| Compound | Space group | System | Method | Nearest-neighbour O–C distance, charge state 0 [Å] |
|---|---|---|---|---|
| 3C-SiC | F-43m | interstitial O | HSE06 | 1.40 |